substitutional Nb at the Si site 0.6 Å below the Co/Si-terminated CoSi(100) surface / BEEF-vdW on rescaled rev-vdW-DF2 geometries (remark: the same calculation in rev-vdW-DF2 missed its lab check on pure metals; the clean slab may be magnetic) / substitution energy (Nb taken from solid Nb, Si returned to solid Si): 0.88 eV
MgO in Fm-3m, Be on Mg's site, in the growth that favours it most, with chemical potentials relative to the elements of -0.01 eV for Be and 0 eV for Mg / r2SCAN with HSE06 band edges + a polaron self-interaction correction (remark: not checked against measurements) / formation energy with Fermi level at valence band top (charge +1): 0.78 eV
an isolated pair of neutral Mg and In atoms, lowest electronic state found, spin-unrestricted / scalar-relativistic CCSD(T) (remark: unlike r2SCAN's) / net number of unpaired spins (1.8 Å apart): 1
β-Si3N4(0001) with 6.0 NH2/nm² and 6.0 NH/nm², gain peak (mostly the antisymmetric N-H stretch of weakly hydrogen-bonded NH2 bonded to Si) in the infrared difference spectrum (after less before, reacting groups only, field normal to the surface, 20 cm-1 line width) of the step Mo(CO)6 → Mo(CO)5* + CO, A_cell = 1.5 nm² / r2SCAN+rVV10 (remark: not checked against measurements; the product may have lower forms) / infrared intensity gained (per cell, as that of one line of the same height): 16 km/mol